crystal, symmetry, functional, static dielectric constant κ
monoclinic MgAg2SiSe3S, Cm, r2SCAN, 8
Rb2AgNbSe4, Fddd, r2SCAN and r2SCAN+rVV10, 7
C4H4CuN4O6, Pmna, r2SCAN+rVV10 and HSE06, 4
BaLaCuSe2S, Cmcm, r2SCAN and r2SCAN+rVV10, 14
hexagonal Tb2OSeF2, P63/m, r2SCAN, 13
zircon-type VPrO4, -, r2SCAN, 10
orthorhombic BaMnO4B, Pnma, r2SCAN+U and HSE06, 13
orthorhombic NaGe2N3, Cmc21, r2SCAN, 9
feldspar-type Ga2SrSi2O8, -, r2SCAN, 8
C3H3MnNaO6, P213, r2SCAN+U+rVV10 and HSE06, 4
trigonal ordered Cd0.5Zn0.5Se0.5S0.5, P3m1, r2SCAN, 9
monoclinic ZnLaB5O10, P21/c, r2SCAN, 10